Simulation summary

| Formula | Space group | System | Method | Remark | Result |
|---|---|---|---|---|---|
| gas-phase dissociation AlMe(OMe) → Al(OMe) + CH3 | - | - | CCSD(T)//ωB97X-D3(BJ) | not checked against measurements | BDE(0 K) 1.33 eV |
| amorphous In-Ga oxide (In:Ga = 1:5) | - | Ga atom (neighbours O at 1.84, 1.84, 1.85 and 1.90 Å; nearest metal Ga at 3.17 Å; 4.08 Å from the defect) at an O vacancy (charge +1; the missing O was bonded to 3 Ga; nearest metals Ga at 1.6 Å, Ga at 1.8 Å, Ga at 2.1 Å, Ga at 3.2 Å and Ga at 3.9 Å) | LAK on r2SCAN geometries | not checked against measurements; a learned potential made the glass; the isotropic part lacks core polarization; this form is never the stable one in HSE06 | ⁶⁹Ga isotropic hyperfine coupling constant 66.7 MHz; ⁶⁹Ga hyperfine tensor principal component with the smallest absolute value 63.0 MHz; intermediate-magnitude principal component of the gallium-69 hyperfine interaction 63.1 MHz; largest-magnitude principal value of the ⁶⁹Ga hyperfine tensor 74.1 MHz |
| C6H6 adsorbed on the N/Ti termination of TiN(100) | - | - | rev-vdW-DF2 | this method missed its lab check | adsorption energy (negative values indicate binding) -0.64 eV; ΔE_f [CH4(g)/H2(g) reference] 5.72 eV |
| gaseous In(C12H22N3)(Me)2 (C12H22N3 has SMILES CN(C)Cc1ccc(CNC(C)(C)C)[n-]1) | - | from the crystal with space group P21/c, 4 formula units per primitive cell, hypothetical packing copied from the Al analogue | rev-vdW-DF2 | - | dipole moment 2.56 D; In-N bond length (avg.) 2.398 angstrom; In-C bond length (avg.) 2.176 angstrom |
| scission of the Si-N bond of Si(NH2)2F-NH2 (a Si3N4 model cluster) by HF2⁻ in aqueous solution | - | 3 further explicit waters, etchant at 1 mol/L, associative path | ωB97M-V/C-PCM//B3LYP-D4 | this method missed its lab check; ωB97M-V's Si-N barriers are far below those from measured etch rates | overall free-energy barrier ΔG‡ (25 °C, largest climb from the reactants or any earlier minimum) 53.1 kJ/mol; log10 of the reaction rate per bond in 1/s from the Eyring equation at 25 °C with 1 M etchant 3.5 |
| otherwise clean Si0.75Ge0.25(001)(2×1) of an unrelaxed epilayer lattice-locked to silicon, −1.0% biaxial strain | - | reaction H* + H* → H2(g) (recombinative desorption) at neighbouring atoms of two dimers in one row (Ge-H and Ge-H), 2.36 nm² cell | transition-state theory on HSE06-D3(BJ)//r2SCAN+rVV10 | r2SCAN+rVV10 missed its lab check on barriers; one random arrangement of the alloy | log10(k/s⁻¹) at 400 °C 2.6; log10(k/s⁻¹) at 600 °C 5.1; log10(k/s⁻¹) at 800 °C 6.6; log10(k/s⁻¹) at 1000 °C 7.7 |
| C interstitial located at the Sigma 9 (221)[1-10] symmetric tilt boundary in RuAl of CsCl type | - | one solute atom per 0.80 nm² | RPBE | not checked against measurements | Rice-Wang embrittlement energy per solute atom, signed negative for embrittlers and positive for cohesion enhancers, solute not redistributed after cleavage -0.62 eV |
| hafnium monosilicide(110) slab | Pnma | outer planes as cut: Si/Si/Hf/Hf at depths of 0.0/0.3/0.7/1.2 Å, axes: 6.9 × 3.8 × 5.2 Å | RPBE//rev-vdW-DF2 | not checked against measurements | surface formation energy (at mid-range chemical potentials) 1.65 J/m^2 |
| Σ27 (552)[1-10] symmetric tilt grain boundary in CsCl-type RhAl | - | - | RPBE | not checked against measurements | interfacial work of separation 2.33 J/m^2 |
| monoclinic HfO2 | P21/c | interstitial Hf, charge +3, spin 1/2, about C1 symmetry, nucleus: Hf with 7 O at 2.00 to 2.24 Å, 2.92 Å from the atom with the most spin | DD-PBE0 on HSE06 geometries | - | Voronoi spin population of the atom 0.031 electrons |
| two-atom system of uncharged As and Rh in free space | - | lowest electronic state found, spin-unrestricted | scalar-relativistic r2SCAN | - | number of excess majority-spin electrons at a distance of 1.3 Å 0.00; number of excess majority-spin electrons at a distance of 1.4 Å 0.00; number of excess majority-spin electrons at a distance of 1.5 Å 0.00; number of excess majority-spin electrons at a distance of 1.6 Å 0.00; number of excess majority-spin electrons at a distance of 1.8 Å 0.00; number of excess majority-spin electrons at a distance of 2 Å 0.00 |
| wz-CoO(0001) with 5.7 bridging OH nm⁻², as a model of the native oxide on cobalt | - | HfCl4 adsorbed on a full inhibitor layer of aniline (bound by aniline + OH* → C6H6N* + H2O; 3.6 per nm²), 1.40 nm² cell | transition-state theory on optB88-vdW//r2SCAN+rVV10 | not checked against measurements; this method nearly closes the oxide's gap; with estimated vibrations | Arrhenius activation energy of molecular desorption at 250 °C 2.51 eV; base-10 logarithm of the rate constant for desorption of the intact molecule in s⁻¹ at 150 °C -12.0; base-10 logarithm of the rate constant for desorption of the intact molecule in s⁻¹ at 250 °C -6.3; base-10 logarithm of the rate constant for desorption of the intact molecule in s⁻¹ at 350 °C -2.4 |